Formula; Space group; Case; Theory; Remark; Result
Al; Fm-3m; Ti-B pair (Ti on Al's site and interstitial B), 108-site supercell; RPBE on rescaled r2SCAN geometries; "not checked against measurements; takes r2SCAN's k-mesh correction, which is too large for this functional; the interaction reaches far, so further shells and periodic images may matter"; binding energy of the lowest-energy configuration found (positive = attractive) 0.231 eV
aluminium antimonide; F-43m; Sb-site Se at the (111) ISF, charge +1; PBEsol on rescaled r2SCAN geometries (VASP); "not checked against measurements; uncertain by about 0.005 eV from the potential step across the fault"; "dopant segregation energy at the site closest to the fault plane, taken from the side of the polar fault with the lower dopant energy, negative values meaning segregation is favored 0.003 eV; dopant segregation energy at the most favorable site near the fault, taken from the side of the polar fault with the lower dopant energy, negative values meaning segregation is favored 0.000 eV"